First-principles data

Co3Si2 (P-6m2), (11-20) surface, 3.8 Å film by GGA-PBEsol => calculated band gap 0.0 eV
LiCa4GaAs4 (Cm, No. 8) by GGA-PBE => calculated band gap 0.2 eV